DFT results

Crystal, Symmetry, Method, Remark, Result
orthorhombic Hf3ZrCN3, Pmm2, DFT (PBEsol), "doubtful: the k-mesh, or the interpolation on it, may be too coarse", electronic DOS in a window of about ±0.2 eV centered on the Fermi energy 0.290 states/eV per atom
Ga2AlN3, C2221, r2SCAN meta-GGA, -, theoretical density 5.221 g/cc; mean nearest-neighbor separation 1.908 Å; lattice parameter a 4.452 Å; lattice parameter b 13.36 Å; c-axis length 4.457 Å; mean N-site bond distance (CN = 4) 1.929 Å